First-principles data

compound  symmetry  system  method  result  experiment
Bi2VO5  C2/c, no. 15  -  r2SCAN+U  E(lowest non-altermagnetic order) − E(lowest altermagnetic order) -6.2 meV per magnetic atom  -
Na4SnS4  P-421c  -  HSE06, with r2SCAN's spin-orbit correction  calculated energy gap of the cell's light-absorbing material 3.20 eV  Na4SnS4 (tetragonal, second modification): band gap 3.25 eV
PdAu3  I4/mmm, no. 139  compare: elements  DFT (PBEsol)  band gap calculated with the PBEsol functional 0.00 eV  -
La3Ge  P42/n, no. 86  -  DFT (PBEsol)  density 6.85 g cm⁻³; energy relative to the most stable decomposition products 1 meV/atom; Fermi-level density of states 1.11 per eV per atom  -
Ba3AlS4Cl  Pnma, no. 62  -  G0W0 with the Bethe-Salpeter equation (from r2SCAN)  lowest zero-momentum exciton energy E_X (G0W0/BSE) 4.73 eV; calculated exciton binding energy included in the optical gap 0.44 eV  -
TlBi2F7  Cmmm, no. 65  -  r2SCAN+rVV10  net magnetization 0.00 μ_B/atom  -
Ta6Mo5Fe(101) slab  Immm, no. 71  -  DFT (r2SCAN)  surface energy per unit area 3.12 J/m^2  -
half-Heusler ScPtSb  -  -  the RPA on a second structure type (on r2SCAN's orbitals)  relative energy of the ZrBeSi-type phase in the random-phase approximation 355 meV/atom; absolute RPA energy difference relative to the ZrBeSi-type structure 355 meV/atom  -